Simulation summary

Ti2PdRhZn2In2 [P-4m2] by LDA → density of states within about 0.2 eV of the Fermi level 0.329 states/eV per atom
CaCd3 [Pm-3m], on the lattice of CaIn3 by LDA → computed band gap 0.0 eV
HfAg2 [P4/nmm], under 7.5 GPa pressure by TM → volume 17 Å³/atom
YAgAl [P-62m] by SevenNet-0 (machine-learned potential) → lowest optical phonon at the zone centre (negative if imaginary) 66.46 cm⁻¹
Rb2Na2TiTe4 [C222] by GGA-PBEsol → volume 40 Å³/atom
B4NAs2Sb [I-42m], under 0.5 GPa pressure by PET-OMAD-S+D3(BJ) (machine-learned potential) → volume 12 Å³/atom
AlTe [Fm-3m], constrained to the GaTe lattice by GGA-PBEsol → computed band gap 0.0 eV
Na3VO8 [I-42m] by r²SCAN (remark: doubtful) → hole mass (harmonic mean over directions) 4.578 m_e
SrAuAg [P-6m2] by rSCAN (remark: doubtful: it includes the strain energy of another functional's geometry) → energy of formation -0.5 eV/atom
Na2CdSe2 [P3m1] by GGA-PBEsol → volume 25 Å³/atom
CsKTa2O6 [Fm-3m] by revTPSS (remark: doubtful: it includes the strain energy of another functional's geometry) → energy of mixing from KTaO3 and CsTaO3 in the Pm-3m structure 13.64 meV/atom
Ba2RuH6 [Fm-3m] by HSE → computed smallest direct gap 3.425 eV
hexagonal Pd2Ge [P-62m] by HSE → energy of formation -0.7 eV/atom
Pd2Ni4ZnCd5 [I4/mmm], under 6 GPa pressure by HSE12s → density of states within about 0.4 eV of the Fermi level 0.270 states/eV per atom
K2YBiS4 [P2/m], under uniaxial strain of +1.5% in the [100] direction by r²SCAN → volume 27 Å³/atom
cubic CdS [F-43m] by r²SCAN → static permittivity 9; vs expt.: CdS (wurtzite, zincblende): static permittivity = 8.9 (300 K)
W2SnSe3S2Te [Cm] by r2SCAN+rVV10 → density 7.299 g/cm³, mean distance to the nearest neighbour 2.515 Å, lattice constant a 17.50 Å, lattice constant b 3.417 Å, lattice constant c 7.372 Å, β of the conventional cell 109.2 °
Sc4As3S [Cmmm], constrained to the Sc4As3Se lattice by MACE-MPA-0 (machine-learned potential) → lowest optical phonon at the zone centre (negative if imaginary) 94.18 cm⁻¹
CsNa2P [Pmmn] by GGA-PBEsol → volume 31 Å³/atom
MoRuP [P-62m] by GGA-PBEsol (remark: doubtful) → resistivity from phonons at 300 K (in the basal plane) 112.0 μΩ cm, resistivity from phonons at 300 K (along c) 111.8 μΩ cm, electron-phonon coupling constant λ 0.949, electrons' mean free path at 300 K 1.439 nm
Bi2AsS [R-3m] by GGA-PBEsol (remark: without LO-TO splitting) → top optical phonon 174 cm-1
BaCaFe [P21/m] by GGA-PBEsol → energy of formation 0.3 eV/atom
Hf3Cu2Zn [P4/mmm] by GGA-PBEsol → lowest optical phonon at the zone centre (negative if imaginary) 69.84 cm⁻¹
hexagonal diamond Si [P63/mmc], +2% (11-20) biaxial strain by SCC-DFTB (tight binding) → lowest optical phonon at the zone centre (negative if imaginary) 128.6 cm⁻¹